Simulation summary

Compound & Case & Theory & Remark & Result \\
\hline
gas-phase reaction GeMe3Et → GeMe3 + Et & - & a collision-limit estimate on PBE0-D3(BJ) & not checked against measurements & log10 of an upper bound on the high-pressure rate constant in s⁻¹ (200 °C) -14.4; log10 of an upper bound on the high-pressure rate constant in s⁻¹ (300 °C) -8.5; log10 of an upper bound on the high-pressure rate constant in s⁻¹ (400 °C) -4.3 \\
amorphous In-Ga-Zn oxide (In:Ga:Zn = 4:2:3) & O atom (bonded to 3 In; 2.06 Å from the defect) at interstitial H (charge +1; as a hydroxyl; nearest metals Zn at 2.4 Å, In at 2.5 Å, Zn at 2.5 Å, In at 2.6 Å and In at 2.6 Å) & r2SCAN & such values missed their lab check; a learned potential made the glass & quadrupole coupling C_Q of ¹⁷O 5.39 MHz; field-gradient asymmetry η 0.51 \\